First-principles data

Q: What does HSE06 on r²SCAN geometries give for interstitial H (charge 0; as H on metal; nearest metals Zn at 1.8 Å, Ga at 2.5 Å, Ga at 2.6 Å, Ga at 2.8 Å and Zn at 2.9 Å) in amorphous InGaZnO4 (a-InGaZnO4) (remark: not checked against measurements; a learned potential made the glass; the structure isn't a minimum in HSE06; this form is never the stable one in HSE06)?
A: The standard deviation of the full EPR spectrum due to In, Ga and H hyperfine splittings is 20.3 mT, the RMS field spread σ_B of the whole In, Ga and H EPR hyperfine pattern about its center of gravity (largest single-nucleus contribution excluded) is 3.4 mT and the spin participation number divided by the number of atoms in the cell (N ≈ 170) is 0.027.